Computed values

Crystal  Symmetry  Theory  Result
Ru₄CeSi₄  I4/mmm  r2SCAN  net magnetic moment 0.0 μB per atom
cubic magnesium hexafluorozirconate  -  the RPA on the volume (on PBEsol's orbitals)  volume by the RPA 15.92 Å³ per atom
MnCo₃O₆  R3  PBE  net magnetic moment 0.2 μB per atom
HgTlF₃  Pm3̄m  r2SCAN  formation energy -1.7 eV per atom